Simulation summary

HSE06+D3(BJ) run on S vacancy near the interface of amorphous HfO2 on monolayer MoS2, 1.5 Å into the monolayer MoS2 from interface 2, at a site bonded to 3 Mo (remark: one site in one model; a broken-symmetry spin state; this method missed its lab check) finished: energy separation from the monolayer MoS2 VBM up to the (0/-1) transition level = 1.45 eV, transition level below conduction band of monolayer MoS2 (0/-1) = 0.67 eV, 0/-1 trap level above the valence band edge of amorphous HfO2 = 2.36 eV, EC − Et (0/-1, a-HfO2) = 3.19 eV, energy separation from the monolayer MoS2 VBM up to the (-1/-2) transition level = 1.99 eV, transition level below conduction band of monolayer MoS2 (-1/-2) = 0.13 eV